Simulation summary

Formula, Case, Functional, Remark, Lower limit of log10 of the uptake-rate ratio Cu(111)/SiO2 at 150 °C, Lower limit of log10 of the uptake-rate ratio Cu(111)/SiO2 at 250 °C, Upper limit of log10 of the uptake rate on Cu(111) over that on SiO2 at 150 °C, Upper limit of log10 of the uptake rate on Cu(111) over that on SiO2 at 250 °C
"pair of bare Cu(111) and, as its reference, amorphous SiO2 with 4.1 OH/nm²", "initial uptake of trimethylaluminium after the inhibitor butanethiol (100 Pa; a layer with a one-molecule gap in each cell wherever it stays), precursor supplied at 10 Pa", transition-state theory on optB88-vdW//r2SCAN+rVV10 (no better than guessing on published processes), "r2SCAN+rVV10 missed its lab check on sticking probabilities; first steps on ideal surfaces, not a film's selectivity; one patch of a glass that a learned potential made; the limits are for a further step that takes 1 s or no time; the slab has a lower form; this approach missed its lab check on selectivity; uptake on Cu(111) may be too high", -12.8, -11.3, -6.4, -6.1